crystal; symmetry; theory; mean Cd–neighbor distance (6 nearest neighbors) [angstrom]
Mg5ZnCdSe7; Imm2; r2SCAN; 2.803
ordered Mg0.25Cd0.5Zn0.25O; Pmmm; r2SCAN; 2.261
Mg6ZnCdS8; P-1; r2SCAN; 2.668